Simulation summary

[DFT (r2SCAN)] Rb2LiCuS2 (space group P-4m2, no. 115): density = 3.74 g/cm³, energy above competing phases = 74 meV/atom, cohesive energy = 3.20 eV/atom
[DFT (r2SCAN)] KLiMn2As2 (space group P4/nmm, no. 129): density = 3.95 g/cm³, cohesive energy = 3.14 eV/atom
[DFT (r2SCAN)] Ba2NiWO6 (space group Fm-3m): density = 7.75 g/cm³, energy above competing phases = -30 meV/atom, cohesive energy = 6.00 eV/atom
[DFT (r2SCAN)] Ti3Mn3BP2 (space group P-62m, no. 189), NM calculation: density = 6.09 g/cm³, cohesive energy = 4.95 eV/atom, states at Fermi level = 0.13 per eV per atom
[DFT (r2SCAN)] Sc3TiFe2Si4 (space group Cm, no. 8): density = 4.26 g/cm³, cohesive energy = 5.16 eV/atom, states at Fermi level = 0.537 per eV per atom
[DFT (r2SCAN)] Li8Bi2O7 (space group Cm, no. 8): density = 4.80 g/cm³, cohesive energy = 3.96 eV/atom
[DFT-PBE] TiMnCo2Sb2 (space group P-4m2, no. 115): density = 7.61 g/cm³, energy above competing phases = 39 meV/atom, cohesive energy = 4.44 eV/atom, states at Fermi level = 0.44 per eV per atom
[r²SCAN+U] spinel Ni3O4: density = 5.84 g/cm³, energy above competing phases = 40 meV/atom, states at Fermi level = 0.39 per eV per atom
[DFT (r2SCAN)] LaIn7 (space group P4/mmm): density = 7.32 g/cm³, cohesive energy = 2.84 eV/atom, states at Fermi level = 0.475 per eV per atom
[DFT-PBE] CdCr2Se4 spinel: density = 5.52 g/cm³, energy above competing phases = -7 meV/atom, cohesive energy = 3.35 eV/atom [experimental value: density = 5.68 g/cm³ (spinel)]
[r²SCAN+rVV10] rock-salt ThN (space group Fm-3m): density = 11.93 g/cm³, cohesive energy = 7.37 eV/atom, states at Fermi level = 0.503 per eV per atom [experimental value: density = 11.9 g/cm³, cohesive energy = 1426 kJ/mol (heats of formation)]
[r²SCAN+D4] Lu(OH)3 (space group P1, no. 1): density = 5.48 g/cm³, energy above competing phases = 41 meV/atom
[r²SCAN+rVV10] Cs2BeSiO4 (space group Imm2, no. 44): density = 4.31 g/cm³, energy above competing phases = 33 meV/atom, cohesive energy = 5.34 eV/atom
[DFT (r2SCAN)] Na2BrCl3 (space group R-3m, no. 166): density = 2.42 g/cm³, energy above competing phases = 19 meV/atom, cohesive energy = 2.64 eV/atom
[DFT-PBE] V3Mn3B2C (space group P-62m, no. 189): density = 6.89 g/cm³, cohesive energy = 5.89 eV/atom, states at Fermi level = 0.28 per eV per atom
[DFT-PBEsol] HfRhGe (space group P-62m): density = 12.22 g/cm³, states at Fermi level = 0.69 per eV per atom
[DFT (r2SCAN)] Au3Al4 (space group I4/mmm, no. 139): density = 9.56 g/cm³, energy above competing phases = 73 meV/atom, cohesive energy = 3.88 eV/atom, states at Fermi level = 0.26 per eV per atom
[r²SCAN+D4] Si2H5Cl2 (space group P1): density = 1.39 g/cm³
[r²SCAN+U] CoFe2HfO6 (space group R3, no. 146): density = 6.82 g/cm³, energy above competing phases = 70 meV/atom
[r²SCAN+rVV10] W2N3 (space group R-3m, no. 166): density = 12.49 g/cm³, energy above competing phases = 443 meV/atom, cohesive energy = 6.41 eV/atom, states at Fermi level = 0.33 per eV per atom
[DFT (r2SCAN)] MnFeCo3 (space group I4mm, no. 107): density = 8.26 g/cm³, energy above competing phases = -7 meV/atom, cohesive energy = 4.58 eV/atom, states at Fermi level = 0.46 per eV per atom
[DFT-PBE] Zr5CuAs3 (space group P63/mcm, no. 193): density = 7.46 g/cm³, energy above competing phases = 45 meV/atom, cohesive energy = 5.70 eV/atom, states at Fermi level = 0.52 per eV per atom
[optB86b-vdW] TlLaF6 (space group P4/mmm, no. 123): density = 8.19 g/cm³
[r²SCAN+U] CrWO3F (space group C2, no. 5): density = 7.48 g/cm³, energy above competing phases = 72 meV/atom